DD-PBE0 on HSE06 geometries gives Cl on O's site next to Ge on Al's site in alpha-Al2O3 (R-3c) (charge -1, spin 1/2, about C1 symmetry, nucleus: Al with 5 O at 1.80 to 1.99 Å and 1 Cl at 2.12 Å, 4.4 Å from the atom with the most spin) a quadrupole coupling eQVzz/h of ²⁷Al of -4.88 MHz and a net spin on the atom (in its Voronoi cell) of 0.007 electrons. HSE gives a nearest-neighbor Sc_Al–Hf_Al pair in AlN (charge 0, spin 1/2, about C1 symmetry, nucleus: Al with 4 N at 1.84 to 1.91 Å, 3.14 Å from the atom with the most spin) a quadrupole coupling eQVzz/h of ²⁷Al of 3.19 MHz, a field-gradient asymmetry η of 0.45, a net spin on the atom (in its Voronoi cell) of 0.005 electrons, a net s spin on the atom (in its PAW sphere) of 0.002 electrons, a net p spin on the atom (in its PAW sphere) of 0.002 electrons and a net d spin on the atom (in its PAW sphere) of 0.001 electrons.